Mn2PI [Cm] by DFT-PBE => shortest I–neighbor distance in the first coordination shell 2.882 angstrom, maximum distance from I to its first-shell neighbors 3.378 angstrom